crystal, space group, system, theory, remark, result
LaSnBi2, "P4/mmm, no. 123", "neutral bismuth self-interstitial (Bi_i), 32 atoms per supercell, pure elements as reference", HSE, doubtful: it includes the strain energy of another functional's geometry, E_f 1.39 eV
BaAg2SnS2Se2 (100), "C2, no. 5", 4.1 Å slab, HSE, -, mean nearest-neighbor separation 2.542 Å; slab thickness between the outermost nuclei 2.917 Å; smallest interatomic separation 2.417 Å
Ti4TaNbP2, "Amm2, no. 38", -, HSE, -, volume per atom 15.3 Å³/atom
MgCN2, -, "(11-20) film, about 8 Å thick, with Ba for the outermost Mg", LDA, -, calculated bandgap energy 1.87 eV
Au5Ag7, "Pmm2, no. 25", "neutral silver monovacancy (V_Ag) (site 4 of 5), 36-atom simulation cell", HSE, -, electronic DOS in a window of about ±0.4 eV centered on the Fermi energy 0.237 states/eV per atom
LaPtAlO6, "P312, no. 149", "neutral oxygen monovacancy (V_O), 27-atom simulation cell", GGA-PBEsol, -, electronic DOS in a window of about ±0.4 eV centered on the Fermi energy 0.588 states/eV per atom
Ag5In2Sn2 (001), "P-1, no. 2", 11.2 Å slab, GGA-PBEsol, -, electronic DOS in a window of about ±0.2 eV centered on the Fermi energy 0.323 states/eV per atom
MgRh6Si4, P-6m2, "As substituting for Si (9-fold site), 1 in 12", GGA-PBEsol, -, substitution energy 1.07 eV
YSc2InC, "P4/mmm, no. 123", -, HSEsol, -, elastic constant C33 233.0 GPa; elastic constant C44 77.59 GPa; isotropic Poisson ratio (VRH) 0.168; isotropic aggregate V_P 6.548 km s⁻¹; transverse sound velocity v_t of the polycrystalline aggregate 4.136 km s⁻¹; θ_D from the mean sound velocity 500.0 K
NbW3Se8, Imm2, "Sb substituting for W (site 1 of 2), 1 in 6", r²SCAN-L, -, electronic DOS in a window of about ±0.4 eV centered on the Fermi energy 0.229 states/eV per atom
NiNbP2 (10-10), "P63/mmc, no. 194", 11.6 Å slab, HSE, -, electronic DOS in a window of about ±0.2 eV centered on the Fermi energy 0.368 states/eV per atom
Au3GaSn, "P21/m, no. 11", -, r²SCAN, -, "lattice parameter a 5.517 Å; length of lattice vector b 4.181 Å; cell parameter along the c axis 8.813 Å; ρ 12.78 g/cm^3; mean nearest-neighbor separation 2.668 Å; ∠(a, c) of the conventional cell 94.73 degrees"
beta-Y2Si2O7, C2/m, "Au substituting for Si, 1 in 6", r²SCAN, -, net spin magnetisation per cell 1 μ_B; largest local spin magnetic moment μ_spin 0.490 μ_B
K2AuBr4, P4/mmm, "Rb substituting for K, 1 in 8", HISS, -, electronic DOS in a window of about ±0.4 eV centered on the Fermi energy 0.298 states/eV per atom
InSbSTe2, "Pm, no. 6", "atomically thin sheet, 2-layer", HSE06+D3, -, cleavage energy 0.21 J/m2
Ni3C, "P6322, no. 182", -, HSE, -, electronic DOS in a window of about ±0.4 eV centered on the Fermi energy 0.391 states/eV per atom
ZrSnS4, "C2/c, no. 15", -, LDA, -, m_e* 0.66 m0
InCrGaF6, C2, "neutral F vacancy (site 3 of 3), 27-atom cell", GGA-PBEsol, -, net spin magnetisation per cell 11 μ_B; largest local spin magnetic moment μ_spin 3.201 μ_B
Ti2Ir2Co2ZnAl, "P-4m2, no. 115", "neutral antisite zinc on the aluminum sublattice (Zn_Al), 32 atoms per supercell, pure elements as reference", GGA-PBEsol, -, E_f 1.12 eV
Co2NiCuAl4, P4mm, "Pd substituting for Ni, 1 in 4", PET-OMat-S (machine-learned potential), -, substitution energy -0.20 eV
ScZnSn, Pnma, "(010) surface, 8.6 Å film", LDA, -, work function 4.03 eV
MnCu2Zn6, C2/m, "(010) surface, 3.8 Å film", GGA-PBEsol, not the ground state, work function 4.27 eV
CdHgTe2, "Fdd2, no. 43", -, Stillinger-Weber (force field), -, volume per atom 33.8 Å³/atom
NiVO4 (110), "C2/c, no. 15", 13.6 Å slab, PET-OMat-S (machine-learned potential), -, specific surface energy 0.39 J/m2
Ra2SrCd6As6, "P-31m, no. 162", -, TASK, -, hole conductivity effective mass (directional harmonic mean) 0.181 m0
Ag4Cu, C2/c, -, GGA-PBEsol, -, electronic DOS in a window of about ±0.2 eV centered on the Fermi energy 0.262 states/eV per atom
NaCdAs (001), "Pnma, no. 62", 12.0 Å slab, r²SCAN, -, specific surface energy 0.51 J/m2
Zn2HgSe3, "P1, no. 1", -, PBEsol0, -, calculated bandgap energy 1.42 eV
double perovskite Sr2InSbO6, -, "substitutional chlorine impurity at the oxygen site (Cl_O) (site 3 of 3), 1 out of 24", HSE, doubtful: it includes the strain energy of another functional's geometry, substitution energy 3.86 eV
Cu4Al (0001), "P-3m1, no. 164", 20.3 Å slab, r²SCAN, -, mean nearest-neighbor separation 2.531 Å; slab thickness between the outermost nuclei 18.32 Å; smallest interatomic separation 2.522 Å
Ta4Nb3W3, "Amm2, no. 38", -, GGA-PBEsol, -, calculated bandgap energy 0.00 eV
Ti3O4, "Fmmm, no. 69", -, GGA-PBEsol, -, volume per atom 9.7 Å³/atom